Calculated properties

Calculations on fcc Cu(100) slab with one Si adsorbate atom per surface supercell (simulation cell covering 102 Å² of surface) with r²SCAN yield an avg. Cu-Si bond length, deposit–substrate of 2.29 angstrom.